crystal & space group & case & functional & theoretical smallest valence-to-conduction band gap at the same k-point [eV] \\
\hline
CaMgZn4As4 & P2/m & shear strain of +2.25% between the [100] and [010] directions & mBJ & 0.942 \\